## NaAcPb2Se2S2 (Imm2)
DFT (PBEsol) results
electron band mass: 0.30 m_0

## SrAg2GeS4 (I222)
r2SCAN+SOC results
electron band mass: 0.25 m_0

## Cs2AlH4F (P4/mmm)
DFT (PBEsol) results
electron band mass: 0.52 m_0

## Mg2ZnCd2O5 (Cm)
DFT (PBEsol) results
electron band mass: 0.19 m_0

## GaAlS3 (Cmc21)
r2SCAN meta-GGA results
electron band mass: 0.47 m_0

## SbSeCl (P2_1/m), isolated sheet, 2 layers
PBEsol+D3(BJ) results
electron band mass: 0.25 m_0

## YAgSTe (P2_1)
r2SCAN meta-GGA results
electron band mass: 0.46 m_0

## Mg2VI6 (C2/m)
r2SCAN+D3(BJ) results
remark: doubtful
electron band mass: 1.95 m_0

## Pb2SnSTe2 (P-3m1)
SG4 results
remark: doubtful: the gap is so narrow that the bands may be inverted
electron band mass: 0.12 m_0

## ScInSi2O7 (C2)
DFT-LDA results
electron band mass: 0.53 m_0

## Sn2ZrF8 (C2/m), isolated sheet, 2 layers
r2SCAN+rVV10 results
remark: doubtful
electron band mass: 2.25 m_0

## CsKHgTe (P4_222)
DFT (PBEsol) results
electron band mass: 0.49 m_0